Within r²SCAN-L, niobium chromium boride (NbCr2B4) (Immm) is found to have a DOS near EF (about ±0.2 eV) of 0.692 states/eV per atom.
Mg2SiO4 (magnesium orthosilicate) (P-3m1) was studied in LAK, where its median optical transition energy equals 13.59 eV.
Within DFT-LDA, C2H4FNO (P-1) (remark: doubtful: it includes the strain energy of another functional's geometry) is found to have a ΔHf of -0.79 eV/atom.
Xe (P63/mmc) was studied in rVV10, where its average electron effective mass equals 0.35 m_e.